{"formula": "beta-ZrSi", "sg": "Cmcm", "case": "(110) surface, 3.5 Å film", "xc": "GGA-PBEsol", "surface energy [J/m²]": 2.6}